Calculated properties

formula & space group & case & functional & strain-induced change in total energy [meV per atom] & mean in-plane stress (negative in compression) [GPa] \\
\hline
Zn₂SSe & P3m1 & under biaxial strain of -3.6% in the (0001) plane, other dimensions fixed & Stillinger-Weber (force field) & 39.10 & -9.817 \\
Cd₂Hg₂SeSTe₂ & Pmm2 & biaxial ε∥ = -0.75%, (010) plane & DFT (PBEsol) & 0.874 & -0.556 \\
Mg2LaTaO6 & R-3 & +2% biaxial strain in the (0001) plane, other dimensions held & DFT (PBEsol) & 11.18 & 7.050 \\
lanthanum scandium tantalum oxide (LaScTa₂O₈) & Cm & under biaxial strain of +2% in the (001) plane, other dimensions fixed & MACE-MPA-0 (machine-learned potential) & 8.699 & 4.873 \\